First-principles data

When WSnS4 [P3m1] is calculated with r2SCAN meta-GGA (remark: doubtful: it includes the strain energy of another functional's geometry), the ΔE_f is -0.47 eV/atom. When ordered W0.5Mo0.5N [P3m1] (+2% biaxial strain in the (10-10) plane) is calculated with DFT (PBEsol), the theoretical electronic band gap is 0.00 eV. We ran r²SCAN+rVV10 on 1T-titanium diselenide and found that its N(E) within ~0.2 eV of E_F is 0.246 states/eV per atom. We ran DFT (PBE) on Ga3PAs2 [P3m1] (+0.75% biaxial strain in the (0001) plane) and found that its strain energy E_s is 1.222 meV atom⁻¹ and its mean in-plane stress (negative in compression) is 1.134 GPa.